hexagonal Hf6Ge2B in P-62m by r²SCAN -> ρλ along the worst axis 43.4 ×10⁻¹⁶ Ω m²
rhombohedral Sn2Zn2Mg2Ca in R-3m by r²SCAN -> NN Zn–Zn separation 2.61 Å, minimum magnesium–zinc bond distance d_min 2.74 Å, minimum zinc–tin bond distance d_min 2.85 Å, minimum calcium–tin bond distance d_min 3.30 Å
trigonal Bi2Mg2Sr in P-3m1 by r2SCAN+rVV10 -> formation enthalpy -0.8 eV per atom
In3Te in Imma by r2SCAN+rVV10 -> minimum indium–tellurium bond distance d_min 2.98 Å, NN In–In separation 3.04 Å
monoclinic Au2La6CN in P2_1/c by r²SCAN -> ρλ along the worst axis 27.1 ×10⁻¹⁶ Ω m²
MgInAlS4 in Imma by HSE -> calculated smallest direct gap 2.07 eV, calculated band gap with SOC 2.07 eV
orthorhombic ordered CaGa0.25Al0.75 in Pmm2 by r²SCAN -> imaginary dielectric function ε2 (interband only) at 3 eV 7.1, imaginary dielectric function ε2 (interband only) at 5 eV 5.3
W2B3 in Imm2 by r²SCAN -> Fermi-level DOS including spin-orbit effects 0.25 per eV per atom, cohesive energy Ec including the spin-orbit interaction 7.03 eV per atom
trigonal SnTiZrC in P-3m1 by r²SCAN -> absorption cross section per unit volume of a small sphere in water from 400 to 700 nm 13 μm²/μm³, absorption cross section per unit volume of a small sphere in water from 700 to 1350 nm 6.5 μm²/μm³
monoclinic U2ScK3Se6 in C2/m by r2SCAN+rVV10 -> magnetic moment per atom 0.5 μ_B/atom
trigonal MoScLaO6 in P312 by r2SCAN + spin-orbit coupling -> valence-band spin splitting 0.00 meV, spin-orbit-induced spin splitting in the conduction band 8 meV, conduction band spin splitting parameter αc 0.07 eV Å
monoclinic NpRb3Ge2O8 in C2/m by r2SCAN+U -> magnetic polarization J 0.096 T
monoclinic CuFe3P4O16 in Pm by r2SCAN+U -> minimum phosphorus–oxygen bond distance d_min 1.50 Å, minimum copper–oxygen bond distance d_min 1.81 Å, minimum iron–oxygen bond distance d_min 1.90 Å
monoclinic ThCaTl2Se4 in P2/m by r2SCAN+rVV10 -> minimum thorium–selenium bond distance d_min 2.87 Å, minimum calcium–selenium bond distance d_min 2.97 Å, minimum thallium–selenium bond distance d_min 3.27 Å
monoclinic Cu2PtTi in P2_1/m by r²SCAN -> bare plasma frequency ωpl 3.60 eV, rms band velocity at the Fermi level 3.16 ×10⁵ m/s, ρλ 14.2 ×10⁻¹⁶ Ω m², lowest plasma frequency ωp 3.34 eV, ωp,max 3.82 eV, ρ0λ along the best axis 13.1 ×10⁻¹⁶ Ω m²
CsRb2Sn2F7 in C2/m by r²SCAN -> energy above hull (E_hull) 57 meV per atom, cohesion energy 3.92 eV per atom, mass per unit volume 4.08 g/cm^3, formation enthalpy with spin-orbit coupling -2.674 eV per atom
tetragonal PtPd2Rh in P4/mmm by r²SCAN -> bare Drude plasma energy 6.77 eV, smallest principal Drude plasma energy ħω_p 6.08 eV, plasmonic FOM (−Re ε/Im ε) at 633 nm 0.93, solar absorptance αs (opaque) 22 %, daylight transmittance of a 10 nm film 17 %, hyperbolic window width 0.00 eV
rhombohedral In2Mg3S6 in R3 by r2SCAN+rVV10 shifted to the HSE06 gap -> index of refraction at 589 nm for light polarized perpendicular to the c-axis 2.24, refractive index for 589 nm light polarised parallel to the c-axis 2.22
MgIrF6 in P312, 193Ir Mössbauer spectrum by r²SCAN -> chemical isomer shift of Ir relative to iridium metal -1.81 mm/s
VMoAs2 in Pmc21 by r²SCAN (remark: metallic, and in good metals electrons carry most of the heat) -> Pugh's ductility index (B/G) 1.41, speed of sound (longitudinal) 5.74 km/s, shear wave velocity 3.47 km/s, vm 3.83 km/s, Debye temp. 453 K, κph,min 1.1 W/m·K
SrCu2GeS4 in P3221 by r²SCAN -> Vzz at the Sr nucleus 3.55 ×10²¹ V/m², EFG asymmetry parameter η at the Sr site 0.20, modulus of the strontium nuclear quadrupole coupling e²Qq/h 26.2 MHz, highest Sr NQR frequency 4.35 MHz, Vzz at the Cu nucleus -2.26 ×10²¹ V/m², EFG asymmetry parameter η at the Cu site 0.77
monoclinic PuCu2K2Se4 in C2/m by r2SCAN+rVV10 -> Pu 5f-band center vs. VBM (occupied states) -1.47 eV, selenium 4p occupation number per atom 4.8, Se 4p-band center vs. VBM (occupied states) -2.87 eV
hexagonal Mn6TiGe6 in P6/mmm by r²SCAN -> magnetic moment per atom 1.0 μ_B/atom
triclinic C16H18N2 in P-1 by r2SCAN+rVV10 -> effective mass of holes in a direction inclined at 3° to [11−1] 0.50 m_0, effective mass of holes in a direction inclined at 13° to [1−11] 6.7 m_0, effective mass of holes in a direction inclined at 13° to [1−1−1] 20 m_0